crystal, theory, optical dielectric constant calculated with r2SCAN
monoclinic double perovskite Sr2InNbO6, r2SCAN, 4.31